DFT results

compound & space group & system & method & net Bader charge on Al in the ground state [e] & Bader charge difference Δq of Al (defective minus pristine crystal) [e] \\
\hline
wurtzite AlN & P63mc & Y on Al's site next to interstitial N, charge -3, atom: Al with 5 N at 1.91 to 2.02 Å, 2.0 Å from the defect & r²SCAN & 2.42 & 0.02 \\
alpha-Al2O3 & R-3c & Ca on Al's site next to N on O's site, charge 0, atom: Al with 5 O at 1.77 to 2.16 Å and 1 N at 1.90 Å, 1.9 Å from the defect & r²SCAN & 2.49 & -0.02 \\